DFT results

compound  theory  nearest-neighbour distance to Ta at the saddle point for the most facile hop [angstrom]  transition-state height above the clean surface's topmost atom, for the lowest-barrier hop [angstrom]  Bader charge at the transition state of the lowest-barrier hop [e]  adatom local spin magnetic moment, magnitude, by Hirshfeld analysis at the saddle of the minimum-barrier hop [μB]
isolated Mn adatom on Ta(110)  r²SCAN+rVV10  2.65  2.15  0.07  4.46